Compound & Symmetry & Case & Functional & Remark & ΔH$_{f}$ [eV atom⁻¹] \\
\hline
NiCoV$_{2}$Si$_{2}$ & P$\bar{6}$m2 & 1/1 superlattice & HSE06 & doubtful: it includes the strain energy of another functional's geometry & -0.44 \\
delafossite CuGaO2 & R-3m & - & r2SCAN & - & -1.51 \\